Calculated properties

Q: What does r2SCAN+rVV10 give for LaThC2 (R-3m)?
A: The heat of formation is -0.1 eV/atom.

Q: What does r²SCAN give for the V6TcRh (314) surface (I4/mmm)?
A: The surface energy σ is 3.2 J m⁻².